Simulation summary

gaseous LaCl3(py)⁺, doublet, cation of: trichloro(pyridine)lanthanum by ωB97X-D3(BJ) -> largest Cl-La-N angle 116 degrees